monoclinic Ba3HfV2O9 in C2, #5, at 600 K / r2SCAN+U / cutoff frequency for 50% of the phonon heat transport 63 cm⁻¹ / cutoff frequency for 90% of the phonon heat transport 231 cm⁻¹
orthorhombic CsIn7S9 in Pmmn, #59, at 300 K / r2SCAN+rVV10 / cutoff frequency for 50% of the phonon heat transport 41 cm⁻¹ / cutoff frequency for 90% of the phonon heat transport 125 cm⁻¹
monoclinic Na2Dy2B2TeO10 in P21/c, #14, at 300 K / r²SCAN / cutoff frequency for 50% of the phonon heat transport 55 cm⁻¹ / cutoff frequency for 90% of the phonon heat transport 145 cm⁻¹
Mg4SnGe in R-3m, at 600 K / r²SCAN / cutoff frequency for 50% of the phonon heat transport 69 cm⁻¹ / cutoff frequency for 90% of the phonon heat transport 203 cm⁻¹